Simulation summary

According to r²SCAN+rVV10, a sheet of rhombohedral CrBr3 (1 monolayer) has a maximum local spin moment of 3.043 μB.
At the PET-OMat-S (machine-learned potential) level, Si7Ge (space group P-43m) shows a ΔE_f of 0.0 eV/atom.
According to PBE, TaSiC2 (space group P63mc) has a B_0 of 199 GPa.
At the r²SCANh level, K_Cs in CsMnI3 (space group No. 194) (1 of 6 replaced) shows a theoretical largest energy gap near the Fermi level of 3.812 eV, a theoretical HOMO-LUMO energy gap ΔE_HL of 3.812 eV, a total spin moment m_s of the cell of 0.000 μB and a maximum local spin moment of 4.507 μB.
At the r²SCAN level, rhombohedral Bi(0001) surface (d_slab = 7.8 Å) shows a γ_surf of 0.2 J m-2. In experiments on Bi (phase not stated), the mean surface energy is 0.55 J/m² (523 K, approximate value).
According to PBE, YAlO3 (space group No. 155) has a shear modulus (VRH average) of 73.78 GPa, a Young's modulus E in the Hill approximation of 193.6 GPa, an elastic modulus C11 of 303.5 GPa, an elastic modulus C12 of 144.9 GPa, an elastic modulus C13 of 111.9 GPa and an elastic modulus C33 of 225.1 GPa.
According to r²SCAN, Ta3NbC3 (space group No. 8) has a density of states N(E) averaged over approximately E_F ± 0.4 eV of 0.281 states/eV per atom.
At the LDA level, MgZnO2 (space group No. 8) shows a shortest interatomic contact of 1.942 Å.